Calculated properties

Task: estimate the GGA-PBEsol result for tetragonal Li₂BeSnTe₄ [#82].
Answer: average volume per atom 28.9 Å³ per atom